Calculated properties

Au3Sb2 (R-3m), (11-20) surface, 4.0 Å film | vdW-DF3-opt1 (remark: doubtful: it includes the strain energy of another functional's geometry) | surface formation energy: 0.86 J/m²
InGa3PSb3 (P1), (010) surface, 6.4 Å film | PBEsol | surface formation energy: 0.53 J/m²
CaZnP (C2/m), (100) surface, 9.6 Å film | r2SCAN | surface formation energy: 1.08 J/m²
(11-20)-oriented trigonal Ag4CuIn surface (No. 156), 4.4 Å film | AM05 (remark: doubtful: it includes the strain energy of another functional's geometry) | surface formation energy: 1.10 J/m²
(001)-oriented monoclinic RhSnTe surface (No. 14), 12.0 Å film | HSE06 (remark: doubtful: it includes the strain energy of another functional's geometry) | surface formation energy: 0.84 J/m²
(010)-oriented monoclinic RaS2 surface (No. 15), 4.8 Å film | HSE12s (remark: doubtful: it includes the strain energy of another functional's geometry) | surface formation energy: 0.41 J/m²
(100)-oriented monoclinic PdAgO2 surface (No. 12), 11.5 Å film | MS0 (remark: doubtful: it includes the strain energy of another functional's geometry) | surface formation energy: 1.02 J/m²
(0001)-oriented trigonal In2Te surface (No. 164), 11.0 Å film | WC (remark: doubtful: it includes the strain energy of another functional's geometry) | surface formation energy: 0.39 J/m²